{"formula": "Al2LuLaO6", "sg": "R3, #146", "case": "(0001) biaxial strain, ε = +1%", "xc": "PBE", "lattice strain Δd/d0 of the (0001) planes [%]": -0.505}
{"formula": "K2RuCl3Br3", "sg": "R3m", "case": "+1% biaxial strain in the (0001) plane", "xc": "PBE", "lattice strain Δd/d0 of the (0001) planes [%]": -0.701}
{"formula": "V3Pb", "sg": "P63/mmc", "case": "+1% biaxial strain in the (0001) plane", "xc": "r2SCAN", "lattice strain Δd/d0 of the (0001) planes [%]": -0.662}
{"formula": "Al4CuNi3", "sg": "R-3m, #166", "case": "(0001) biaxial strain, ε = -2%", "xc": "PBEsol", "lattice strain Δd/d0 of the (0001) planes [%]": 1.079}
{"formula": "Zn3MgS4", "sg": "P3m1, #156", "case": "(0001) biaxial strain, ε = -0.75%", "xc": "PBEsol", "lattice strain Δd/d0 of the (0001) planes [%]": 0.506}
{"formula": "Mo4S3Se3Te2", "sg": "P3m1, #156", "case": "(0001) biaxial strain, ε = +1.6%", "xc": "PBE+D3(BJ)", "lattice strain Δd/d0 of the (0001) planes [%]": -0.611}
{"formula": "Zn2SSe", "sg": "P3m1, #156", "case": "(0001) biaxial strain, ε = +2%", "xc": "PBEsol", "lattice strain Δd/d0 of the (0001) planes [%]": -1.252}
{"formula": "wurtzite GaN", "sg": "P63mc", "case": "+2% biaxial strain in the (0001) plane", "xc": "PBEsol", "lattice strain Δd/d0 of the (0001) planes [%]": -0.950}